Calculated properties

Formula, Space group, Functional, Result, expt.
Ag3Ga2Al2, C2/m, r2SCAN, free-carrier plasma energy without interband screening 6.01 eV; minimum Drude plasma frequency over polarization directions 5.46 eV; lowest plasmon excitation energy 13.26 eV; plasmonic figure of merit −ε′/ε″ at 633 nm 0.22; solar absorptance α_s (opaque) 31 %; T_lum (film thickness 10 nm) 14 %, -
La₆FeAg₂, #14, r2SCAN, average net Bader charge per La atom 0.81 e; average net Bader charge per Fe atom -1.46 e; average net Bader charge per Ag atom -1.69 e, -
La2Rh2Ag, Immm, r2SCAN, silver 4d occupation number per atom 9.7; DOS-weighted average of E − E_F over occupied Ag 4d states -5.22 eV, -
Ca5As3F, I4/mcm, r2SCAN, average net Bader charge per Ca atom 1.43 e; average net Bader charge per As atom -2.08 e; average net Bader charge per F atom -0.90 e, -
C6H18N4O4, P21/c, r2SCAN+rVV10 shifted to the HSE06 gap, index of refraction along b at a wavelength of 589 nm 1.53; index of refraction for c-polarized light (589 nm) 1.59; n(589 nm) for E ⊥ bc 1.61, -
CaCrIn₅, #123, r2SCAN, "resistivity × MFP, worst axis 18.3 ×10⁻¹⁶ Ω m²; spin polarization of the current -4 %", -
Y₂CuSn₃, #69, r2SCAN, enthalpy of formation -0.5 eV atom⁻¹, -
NiCuAs₆, #12, r2SCAN, absolute value of the nuclear quadrupole coupling constant of copper 4.87 MHz; highest Cu NQR frequency 2.44 MHz, -
C₁₂H₇BrCl₂O₃S, #2, r2SCAN+rVV10 shifted to the HSE06 gap, n_∞ 1.81; high-frequency dielectric constant ε_∞ 3.28; refractive index at a wavelength of 589 nm 1.86; double refraction at long wavelengths 0.270; refractive-index anisotropy at 589 nm 0.302; ν_d 23, -
Sr₂AuGa₃Sn₄, #115, r2SCAN, free-carrier plasma energy without interband screening 5.16 eV; minimum Drude plasma frequency over polarization directions 1.80 eV; lowest plasmon excitation energy 12.08 eV; solar absorptance α_s (opaque) 37 %; T_lum (film thickness 10 nm) 18 %; width of the hyperbolic region 0.19 eV, -
Sr₃RhIn₃Sn₂, #189, HSE06, theoretical energy gap 0.0 eV, -
LiAgFeBr₅, #15, r2SCAN+U+rVV10, conduction-band effective mass 19° off the bc-plane normal 14 m0; effective mass m_n* for electrons 19° away from the c axis 25 m0, -
Sr₈InGa₂, #44, r2SCAN, saturation magnetisation μ_0M_s 0.027 T; P(E_F) 96 %, -
Li4Cr3V3W2O16, P1, r2SCAN+U, enthalpy of formation -2.4 eV atom⁻¹, -
Mg₂HfZrRh₄, #123, r2SCAN, width of the hyperbolic region 0.00 eV; average interband ε₂ between 800 and 2500 nm 52, -
CrVO₄, #4, r2SCAN+U, bulk modulus 178 GPa, "CrVO4 (CrVO4-type, Cmcm): bulk modulus 63 GPa"